At the DFT-PBE level, a 2D sheet of Cu2MnBr6 (isotropic in-plane strain of +0.75%) shows an avg. NN distance r_NN of 2.375 Å, a thickness between the outermost atoms of 2.975 Å, a smallest first-neighbour distance of bromine of 2.357 Å and a longest Br bond length in the first coordination shell of 2.517 Å.